Ti3Mo2Si3C (P63/mcm); DFT (PBEsol); mean linear thermal expansion coefficient at 300 K (full QHA, PBEsol): 6.7 ppm/°C; proportion of the expansion from γ > 0 modes offset by γ < 0 modes at 300 K in PBEsol: 0.0 %
Tb3Te4Br (Pnma); r2SCAN meta-GGA; cell volume per atom: 32 Å^3/atom
NaI2O4F3 (C2/m); HSE06 hybrid DFT; magnetic moment per atom: 0.0 Bohr magnetons per atom
AcNiSi3 (I4mm); r2SCAN meta-GGA; line resistivity at 8 nm linewidth and 300 K (square cross-section, r2SCAN): 22.4 μΩ·cm
sodium ditelluride (Na2Te2) (Pbam); r2SCAN+rVV10; crystallographic density Dx: 4.43 g/cc; energy relative to competing phases: 46 meV per atom; crystal binding energy relative to isolated atoms: 2.62 eV per atom
sodium hexafluorozirconate (Na2ZrF6) (P-31m); HSE06 hybrid DFT; computed VBM–CBM gap: 9.3 eV
NaAlS2 (R-3m); r2SCAN+rVV10; CBM effective mass: 0.43 m0
Ba3PCl3 (Pm-3m); r2SCAN+D3; E_form: -2.4 eV per atom
CsPt3TlPb3 (R-3m); r2SCAN meta-GGA; spin polarization of the current (negative for minority spin): 0.0 %; ħω_p (minimum over directions): 1.08 eV; maximum directional plasma frequency ωp,max: 3.24 eV; resistivity × mean free path (ρλ): 28.4 10⁻¹⁶ Ω m²; best-axis resistivity scaling figure of merit ρ0 × λ: 20.4 10⁻¹⁶ Ω m²; (ρλ)_max (worst axis): 129.1 10⁻¹⁶ Ω m²
zinc tetracyanonickelate (ZnNi(CN)4) (Cccm); r2SCAN, of the electrons alone, at long wavelengths; real part of the refractive index: 1.677; birefringence Δn: 0.295
Ba3Ga3Ge2TaO14 (P321), window: 85 118; r2SCAN meta-GGA; wavenumber of the most intense infrared band in the 85–118 cm⁻¹ region: 104 cm-1; IR intensity of the strongest mode between 85 and 118 cm⁻¹: 138 km/mol per formula unit; integrated infrared intensity per unit volume over the 85–118 cm⁻¹ region: 0.44 km/mol per Å³; strength of the most intense infrared absorption line from 85 to 118 cm⁻¹, normalised to the whole-spectrum total: 1 %; maximum zone-center phonon frequency without the nonanalytic correction: 827 cm-1
CaNiAsH2 (P63/mmc); r2SCAN meta-GGA; crystallographic density Dx: 4.89 g/cc; energy relative to competing phases: -28 meV per atom; crystal binding energy relative to isolated atoms: 3.47 eV per atom; total DOS at the Fermi energy: 0.20 per eV per atom
TaVH4 (P3m1); r2SCAN meta-GGA; crystallographic density Dx: 9.29 g/cc; energy relative to competing phases: 71 meV per atom; crystal binding energy relative to isolated atoms: 3.81 eV per atom; total DOS at the Fermi energy: 0.22 per eV per atom
MgAlB4 (P6/mmm); anisotropic Eliashberg theory in r2SCAN; anisotropic Migdal–Eliashberg critical temperature Tc calculated with r²SCAN: 0.0 K [measured: MgAlB4 (phase not stated): superconducting temperature 12 K]
Y2Ti3MoO12 (P21/c); HSE06 hybrid DFT; computed VBM–CBM gap: 3.7 eV
SrPd9Sb2P3 (P-62m); r2SCAN meta-GGA; E_form: -0.4 eV per atom
Ba2MgF6 (Fm-3m); r2SCAN, of the electrons alone, at long wavelengths; real part of the refractive index: 1.550; birefringence Δn: 0.000
Hf3W2ReGe3 (Amm2); r2SCAN meta-GGA; α²F-weighted log-average phonon energy from r2SCAN: 12.7 meV; λL (clean limit, r2SCAN): 108 nm; clean-limit coherence length: 14 nm; superconducting gap variation over the Fermi surface (r2SCAN): 61 %; twice the first moment of the Eliashberg function α²F(ω) in r2SCAN: 226 meV²
BaSrYH7 (Cm); r2SCAN+rVV10; computed VBM–CBM gap: 0.9 eV
HgAs2Br4 (P-1); r2SCAN+D4; crystallographic density Dx: 5.07 g/cc; energy relative to competing phases: 100 meV per atom
ThPtCd (P-62m); r2SCAN meta-GGA; magnetic moment per atom: 0.0 Bohr magnetons per atom
La3NiPd4 (P-6); PBEsol with the coupling to phonons; electronic heat capacity coefficient γel: 11.21 mJ/(mol K²)
La2YGa2 (P4/mbm); DFT (PBEsol); magnetic moment per atom: 0.0 Bohr magnetons per atom
CsKAu (Pnma); r2SCAN meta-GGA; cell volume per atom: 43 Å^3/atom